formula  symmetry  case  functional  result
CuSe (copper monoselenide)  Cmcm, #63  relaxed using the r2SCAN functional, a the shortest axis and c the longest  PBEsol  mean Fermi velocity vF 5.10 ×10⁵ m/s
isolated tungsten adatom on an unsupported 2H-WS2 monolayer  -  -  rev-vdW-DF2  lowest-energy charge state for a mid-gap Fermi level 0.00 e